First-principles data

HSE06 on r2SCAN geometries run on a-In–Ga–Zn–O with cation ratio In:Ga:Zn = 2:2:1, Ga atom (bonded to 4 O; 3.23 Å from the defect) at interstitial H (charge +1; as a hydroxyl; nearest metals Ga at 2.3 Å, Zn at 2.6 Å, Ga at 2.9 Å, In at 3.1 Å and Ga at 3.2 Å) (remark: such values missed their lab check; a learned potential made the glass; includes a lasting rearrangement of the glass) finished: ⁷¹Ga quadrupole coupling constant (C_Q) = 23.4 MHz
r2SCAN run on amorphous InGaZnO4 generated with a cooling rate of 3 K/ps, Ga atom (neighbours O at 1.83, 1.86, 1.87 and 1.90 Å; nearest metal Zn at 3.16 Å; 2.92 Å from the defect) at interstitial H (charge +1; as a hydroxyl; nearest metals Ga at 2.4 Å, In at 2.6 Å, Zn at 2.7 Å, Zn at 2.7 Å and Ga at 2.9 Å) (remark: such values missed their lab check; a learned potential made the glass) finished: ⁷¹Ga quadrupole coupling constant (C_Q) = 11.9 MHz, EFG tensor asymmetry = 0.08
LAK on r2SCAN geometries run on Ga2O3 with an amorphous structure, Ga atom (bonded to 5 O; 2.86 Å from the defect) at interstitial H (charge -1; as H on metal; nearest metals Ga at 1.6 Å, Ga at 2.8 Å, Ga at 2.9 Å, Ga at 3.0 Å and Ga at 3.2 Å) (remark: such values missed their lab check; a learned potential made the glass; usually not the lowest form at this charge) finished: ⁷¹Ga quadrupole coupling constant (C_Q) = -11.4 MHz
HSE06 on r2SCAN geometries run on amorphous Ga-Zn-O with Ga:Zn = 1:1, Ga atom (bonded to 4 O; 2.46 Å from the defect) at interstitial H (charge -1; as H on metal; nearest metals Zn at 1.7 Å, Zn at 1.8 Å, Ga at 2.5 Å, Zn at 3.1 Å and Ga at 3.3 Å) (remark: such values missed their lab check; a learned potential made the glass; usually not the lowest form at this charge) finished: ⁷¹Ga quadrupole coupling constant (C_Q) = 11.8 MHz